Simulation summary

With r2SCAN+rVV10, we obtain for the Mo/o-Hf$_{0.5}$Zr$_{0.5}$O$_2$/Mo stack in short circuit ((001)-oriented Pca2_1 film, (110)-oriented metal) (8 cation planes thick, ordered alloy, bcc Mo strained to fit the film, abrupt single-domain model, polarization counted from cubic fluorite, with 1/2 O added for each outermost cation at its top interface, polarized toward the top interface, at the interface that the polarization points toward) (remark: not checked against measurements) a 2D density of Zr(film)···Mo(electrode) close contacts of 13.9 per nm², a shortest Zr(film)–Mo(electrode) distance of 2.93 angstrom and a mean interfacial bond length between film Zr and electrode Mo of 3.31 angstrom.